Computed values

CoZrP2 in P4/nmm, +1% uniaxial strain along [001] by MACE-MPA-0 (machine-learned potential) (remark: without LO-TO splitting) => maximum zone-center phonon frequency (no LO-TO splitting) 360 cm^-1
ordered SnTe0.5S0.5 in P4/mmm by TPSS => V/N 29 Å3/atom
BiSBr (bismuth sulfobromide), two-dimensional crystal by HSE06 hybrid DFT => calculated band gap 2.4 eV
Ru3Mo2NiCu2 in C222 by PET-OMat-S (machine-learned potential) => V/N 13 Å3/atom